IrCuB (010) surface (Fdd2, orthorhombic), slab thickness = 9.9 Å
functional: MS-PBEl
electron work function: 5.2 eV